Calculated properties

Compound & Space group & Case & Functional & Remark & Result \\
\hline
single hydrogen atom on the (0001) face of rhenium & - & - & r2SCAN+rVV10 & - & distance to the nearest Re atom (at its lowest site) 1.94 Å; height above the clean surface's outermost atom (at its lowest site) 1.07 Å; Bader charge (at its lowest site) -0.39 e; magnitude of its Hirshfeld spin moment (at its lowest site) 0.00 μB; energy in the hcp hollow less that in the fcc hollow -0.024 eV \\
gas-phase reaction Ir2Cl6 → 2 IrCl3 & - & - & PBE0-D3(BJ) & not checked against measurements; an entropy counts only the lowest spin's states; a ground state's spin is unsure & dissociation enthalpy at 298 K 216.4 kJ/mol; reaction entropy at 298 K and 1 bar 216 J/(mol K) \\
Si(100)-(2×1) with H-Si-Si-H surface dimers & - & reaction Si-H* + Fe(iPr-amd)2 → Si-Fe(iPr-amd)* + HiPr-amd (ligand exchange on a hydrogen-ended surface; iPr-amd = N,N'-diisopropylacetamidinato), 1.18 nm² cell & RPBE//r2SCAN+rVV10 & not checked against measurements; crowded by its periodic images & activation barrier (from the adsorbed state) 1.68 eV; transition-state energy (relative to the separated reactants) 2.77 eV; reverse barrier (from the adsorbed products) 0.94 eV \\
a free-standing (001) film of 6 cation layers cut from monoclinic (P21/c) HfO2 & - & 2×1 cell, bare, doped with 1 N for O and 1 F for O per 53 Å² cell, dopants in the second cation layer & PBEsol on r2SCAN+rVV10 geometries & not checked against measurements & solution energy (taking up HF and NH3 and giving off H2O) 1.796 eV per N; change on doping in the vacuum-level step (face near the dopants minus far face) -0.39 eV \\
SiH$_{3}$N(CH$_{3}$)$_{2}$ adsorbed on Cl-precovered (8.7 nm⁻²) Si-terminated NiSi$_{2}$(111) & - & 1.15 nm² cell & RPBE//rev-vdW-DF2 & the same calculation in rev-vdW-DF2 missed its lab check on clean surfaces; the surface itself rearranges; it binds differently on the clean surface & change in adsorption energy from the clean surface (positive if weaker) 0.02 eV \\
Al$_{3}$YN$_{4}$ & Cm & Nb$_\text{Al}$ center, an ordered alloy, on the 2a site with 4 N neighbours at a mean 1.95 Å, with the pure elements as reservoirs & DFT-HSE06 & a hybrid suits this metal reservoir poorly; not checked against measurements & formation energy with Fermi level in mid gap 0.57 eV; most stable charge with Fermi level in mid gap 2 e; formation energy with Fermi level at valence band top (charge +2) -3.16 eV; formation energy with Fermi level at valence band top (charge +1) -0.73 eV; formation energy with Fermi level at valence band top (charge 0) 2.14 eV \\
amorphous Si3N4 with 4.3 F and 4.3 NH per nm² & - & etch step (*N)2SiF2 + Cl(g) → (*N)SiClF2 + *N• (Cl• breaking the Si-N back bond, from the Si side; once the site has reacted with 1 HF), at a site where one Si atom starts bonded to F at 1.58, F at 1.58, N at 1.73, N at 1.74 Å, 1.16 nm² cell & r2SCAN+rVV10 & its edge-sharing tetrahedra may be unusually reactive; one patch of a glass that a learned potential made; one site of one small amorphous model; the product is barely a minimum; the surface is metastable, as it has a lower form & length of the new Si-Cl bond in the product 2.04 Å \\
amorphous InGaO_x (In/Ga = 3/1) & - & O atom (bonded to 2 In and 2 Ga at 1.94 to 2.36 Å), defect-free, quenched sample 8 & HSE06 on r2SCAN geometries & such values missed their lab check; a learned potential made the glass & quadrupole coupling C_Q of ¹⁷O -4.23 MHz \\
fragmentation of an isolated MgH(NiPr$_{2}$) molecule into MgH⁻ and NiPr$_{2}$ upon electron attachment & - & - & B2GP-PLYP-D3(BJ)//ωB97X-D3(BJ) & not checked against measurements & thermochemical threshold energy at 0 K 2.42 eV \\
gaseous SbCl2(OSiMe3)⁺ & - & doublet, cation of: dichloro(trimethylsiloxo)antimony & ωB97X-D3(BJ) & - & Hirshfeld spin population on the trimethylsiloxo ligand 0.99 \\
rhombohedral LaAlO3 & R-3c & Ge migration by the interstitial mechanism, path: the lowest for long-range travel, charge 0 & DFT-PBEsol & rough, as the host's stress is far from linear; depends on the cell's size; a rival form or path lies close; not checked against measurements & migration volume (positive if pressure raises the barrier) 13.1 Å³; slope of the migration barrier with tensile biaxial strain in the (001) plane -291 meV/%; slope of the migration barrier with tensile strain under uniaxial stress along [100] (minimum over orientations) -163 meV/%; slope of the migration barrier with tensile strain under uniaxial stress along [100] (maximum over orientations) 73 meV/% \\
hydrogen interstitial defect in a-Sn-Zn-O, Sn/Zn = 1/1 & - & 155-atom sample no. 5, Fermi level at the conduction band minimum, against ½H2 & DD-PBE0 & a learned potential made the glass; the activation energy is too high, to judge by measurements on In-Ga-Zn oxides & lowest formation energy plus long-range migration barrier (charge +1) 0.47 eV \\
α-Al2O3 & R-3c & Cu on Al's site, net spin 1 μB at charge +1 and 2 μB at charge 0 & DFT-HSE06 & - & transition level above valence band (+1/0) 0.33 eV; transition level below conduction band (+1/0) 7.78 eV \\
TiN & Fm$\bar{3}$m & In diffusing by the vacancy mechanism, on N's site, paired with a vacancy of N & DFT-r2SCAN & this method missed its lab check; an upper bound & activation energy of diffusion at a fixed vacancy concentration 3.01 eV \\
Ca2Pt2Cd & Immm & (100) top surface, current along [010], single crystal with fully diffuse surfaces & r2SCAN + a Boltzmann size-effect model & not checked against measurements; its bulk resistivity comes from a calculation that missed its lab check & square-wire resistivity at 295 K (5 nm wide) 30.4 μΩ cm; square-wire resistivity at 295 K (10 nm wide) 20.8 μΩ cm; square-wire resistivity at 295 K (20 nm wide) 15.7 μΩ cm \\
bromellite (BeO) & - & F$_\text{O}$ center, net spin 1 μB at charge 0 and 0 μB at charge -1 & DFT-HSE06 & one charge is never the lowest (negative U); such energies were too low in their lab check & vertical photoionization energy (electron release from charge -1) 4.67 eV; vertical emission energy if radiative (hole capture at charge -1) 4.89 eV \\
amorphous hydrogenated silicon carbide (a-SiC:H) containing 42 at.% hydrogen (Si$_{40}$C$_{44}$H$_{60}$ model) & - & reaction Si-Si + HBr → Si-Br + H-Si of one molecule with one Si-Si bond, at one 2.39 Å bond picked for a low transition state, for a low product and as typical, with the attacked Si bonded to 2 C and 2 Si, and the leaving Si to 1 H, 2 C and 1 Si at angles of 98°, 116° and 116° to the bond, in the product & r2SCAN+rVV10 & the glass is a bond-switching model & distance from the attacked Si to the leaving Si 3.62 Å; distance from the attacked Si to the molecule's Br 2.28 Å; distance from the molecule's Br to the transferred H 2.58 Å; distance from the leaving Si to the transferred H 1.47 Å \\
amorphous InGaO_x (In/Ga = 1/1) & - & In atom (bonded to 5 O; to 6 O without the defect; 2.45 Å from the defect) at an O vacancy (charge +2; the missing O was bonded to 2 In and 2 Ga; nearest metals Ga at 2.0 Å, Ga at 2.1 Å, In at 2.4 Å, In at 2.5 Å and Ga at 3.2 Å) & DFT-r2SCAN & such values missed their lab check, which had only other elements; a learned potential made the glass & quadrupole coupling C_Q of ¹¹⁵In -254 MHz; field-gradient asymmetry η 0.83 \\
the reaction Cu(P(CH3)3)(acac)* → Cu(P(CH3)3)* + acac* on Al-terminated θ-CuAl2(001) precovered with 1.6 acac per nm² & - & 1.83 nm² cell, acac: acetylacetonate & rev-vdW-DF2 & this method missed its lab check on clean surfaces' barriers; the surface itself rearranges; an adsorbed state may be short-lived; it may split as it lands; the layer rearranges into a higher form than its reference, and a lower one may exist; only an estimate, as no saddle converged & activation barrier from the adsorbed reactant 0.21 eV \\
amorphous InZnO_x (In/Zn = 2/1) & - & In atom (bonded to 5 O; to 6 O without the defect; 2.83 Å from the defect) at an O vacancy (charge 0; the missing O was bonded to 4 In; nearest metals In at 1.4 Å, In at 2.0 Å, In at 2.4 Å, In at 2.8 Å and Zn at 3.7 Å) & DFT-r2SCAN & not checked against measurements; a learned potential made the glass; with the core hole its sign may differ & initial-state In 1s binding-energy shift (relative to its element's mean in the defect-free film) -0.01 eV; initial-state In 1s binding-energy shift (relative to the same atom without the defect) -0.03 eV \\
bare ruthenium (0001) substrate & - & band of the symmetric Ru-N stretch of NH2 bonded to two Ru (2 modes per cell) at the reacting site after the step N2H4 → NH2* + NH2* (N2H4 dissociates at its N-N bond), 1.0 nm² cell & DFT-PBEsol & such values missed their lab check in r2SCAN+rVV10; the product may have lower forms & harmonic wavenumber (intensity-weighted mean) 519 cm-1 \\
bare molybdenum (110) substrate & - & band of the antisymmetric C-H stretch of CH3 bonded to N (2 modes per cell) at the reacting site after the step SiMe3(NMe2) → SiMe3* + NMe2*, 1.1 nm² cell & r2SCAN+rVV10 & not checked against measurements; the product may have lower forms & infrared intensity (per cell, field normal to the surface) 3.2 km/mol \\
Mo/o-Hf$_{0.5}$Zr$_{0.5}$O$_{2}$/Mo stack in short circuit ((001)-oriented Pca2_1 film, (110)-oriented metal) & - & 8 cation planes thick, ordered alloy, bcc Mo strained to fit the film, abrupt single-domain model, polarization counted from cubic fluorite, with 1/2 H added for each outermost cation at its top interface & LDA on r2SCAN+rVV10 geometries & not checked against measurements; such voltages were far off in lab checks, mostly with the wrong sign & built-in voltage (top electron barrier minus bottom, at zero displacement field) 0.15 V \\
defect complex V_O + 2 H near the heterointerface of an amorphous SiO$_{2}$ film on amorphous InGaZnO$_{4}$ & - & 5.6 Å into the amorphous SiO2 from interface 2 & DFT-r2SCAN & one site in one model; one charge is only metastable; the passivant doesn't stay bonded at the defect; includes a wider rearrangement of the stack; an unsure charge correction; its depth differs with its charge; the same calculation in HSE06 missed its lab check & transition level above valence band of amorphous InGaZnO4 (+4/+2) 2.65 eV; transition level above valence band of amorphous InGaZnO4 (+4/0) 1.71 eV \\
reaction SiH3CH3* → CH3* + SiH3* on Si-terminated CoSi2(111) precovered with 3.4 acac per nm² & - & 1.49 nm² cell, acac: acetylacetonate & harmonic transition-state theory on optB88-vdW//rev-vdW-DF2 & the same calculation in rev-vdW-DF2 missed its lab check on clean surfaces' barriers; the layer has a lower arrangement that the search missed; the surface itself rearranges; the layer rearranges into a higher form than its reference, and a lower one may exist; the barrier may be too low, as DFT didn't follow the whole path & log10 of the reaction probability per collision from the gas (300 °C, if the layer doesn't block it) -20.1 \\
ZrHfO$_{4}$ & Pc & Si$_\text{Hf}$–Si$_\text{Hf}$ complex, polar orthorhombic phase, Hf and Zr in alternate (001) planes, charge +1, spin 1/2, about C1 symmetry, nucleus: Zr with 7 O at 2.09 to 2.29 Å, 3.7 Å from the atom with the most spin & PBEsol on HSE06 geometries & a lower, rearranged state exists & quadrupole coupling eQVzz/h of ⁹¹Zr 32.5 MHz; net spin on the atom (in its Voronoi cell) 0.001 electrons \\
O$_{2}$(ad) → 2 O(ad) on the hfac-precovered Ir(111) surface, 1.9 hfac per nm² & - & 1.61 nm² cell, hfac: hexafluoroacetylacetonate & harmonic transition-state theory on rev-vdW-DF2 & this method missed its lab check on clean surfaces' barriers & log10 of the forward rate constant in s⁻¹ (200 °C) 12.6; log10 of the forward rate constant in s⁻¹ (300 °C) 12.7; log10 of the forward rate constant in s⁻¹ (400 °C) 12.8; log10 of the backward rate constant in s⁻¹ (300 °C, per site at unit coverages) -7.2 \\
sinoite (Si$_{2}$N$_{2}$O) & - & substitutional vanadium on the Si site, charge -1, spin 1, about C1 symmetry, nucleus: Si with 1 O at 1.63 Å and 3 N at 1.67 to 1.74 Å, 3.0 Å from the atom with the most spin & DD-PBE0 on HSE06 geometries & - & net spin on the atom (in its Voronoi cell) 0.007 electrons \\
non-crystalline In–Ga–Zn oxide with [In]:[Ga]:[Zn] = 1:2:1 & - & Zn atom (with a share of the trapped electrons; neighbours O at 1.92, 2.07 and 2.34 Å; nearest metal In at 2.53 Å; 4.04 Å from the defect) at interstitial H (charge -1; as a hydroxyl; nearest metals Zn at 2.3 Å, Zn at 2.4 Å, Ga at 2.6 Å, Zn at 2.8 Å and Ga at 3.1 Å) & DFT-r2SCAN & a learned potential made the glass; metals trap two of the electrons, and in HSE06 such forms are almost never as stable as charge +1 & gain of s electrons in the atom's sphere (relative to the same atom without the defect) 0.09 \\
atomic N adsorbed on hydroxylated monoclinic ZrO2(001), with 7.5 bridging OH per nm² & - & coverage 0.93 per nm² & r2SCAN+rVV10 & a bond of the surface opens & deformation energy of the surface 3.56 eV; interaction energy of the deformed adsorbate and surface -5.20 eV; nonlocal dispersion term of the adsorption energy -0.10 eV; zero-point energy change on adsorption 0.11 eV; highest harmonic wavenumber of the adsorbate 1231 cm-1 \\
HfO$_{2}$/SiO$_{2}$/Si(001) & - & added S atom (bonded to 1 H at 1.34 Å and 1 Si at 2.13 Å with an angle of 97°; 0.4 Å into the amorphous SiO2 from the Si/SiO2 interface at the channel's upper face) at a Si dangling bond (backed by two Si and one O) with added SH (charge 0; at the Si/SiO2 interface at the channel's upper face) in a stack & PBEsol ΔSCF on HSE06 geometries & atoms' shifts narrowly missed their lab check; one small model of the interface & core-level S 2p3/2 binding energy (from the valence band maximum of Si, calibrated to one measured line) 162.23 eV \\
diffusion of subsurface O toward the stepped Rh(211) surface & - & the most weakly bound atom of an adsorbed layer of 5.6 O atoms/nm² (4 per cell), with the others left on the surface, from its most stable site 2.15 to 4.3 Å deep to that up to 2.15 Å deep & RPBE + harmonic transition-state theory on rescaled rev-vdW-DF2 geometries and vibrations & not checked against measurements & log10 of the rate constant in s⁻¹ (200 °C) 2.2; log10 of the rate constant in s⁻¹ (300 °C) 4.2; log10 of the rate constant in s⁻¹ (400 °C) 5.5 \\